## substitutional carbon (C_O) with additional hydrogen near the a-Al2O3/a-InGaZn4O7 heterointerface, a-Al2O3 side of interface 1, d = 0.3 Å
HISS results
remark: one site in one model; a metastable level in HSE06; the passivant doesn't stay bonded at the defect; a nearby site is lower; a lower state of another sort isn't counted; includes a wider rearrangement of the stack; an unsure charge correction; the same calculation in HSE06 missed its lab check
transition level above valence band of amorphous InGaZn4O7 (+7/+6): 3.08 eV

## N-decorated O vacancy near the interface of amorphous HfO2 on amorphous InGaZn4O7, a-HfO2 side of interface 1, d = 1.0 Å
r²SCAN results
remark: one site in one model; includes a wider rearrangement of the stack; the same calculation in HSE06 missed its lab check
transition level above valence band of amorphous InGaZn4O7 (+5/+2): 0.74 eV